{"formula": "cubic potassium metaaluminate", "xc": "HSE06@PBE", "calculated energy band gap [eV]": 4.5}
{"formula": "BiCuS3", "sg": "R3c, no. 161", "case": "at 6 GPa", "xc": "rev-vdW-DF2", "remark": "doubtful", "D(E) averaged from about 0.2 eV below to about 0.2 eV above E_F [states/eV per atom]": 0.491}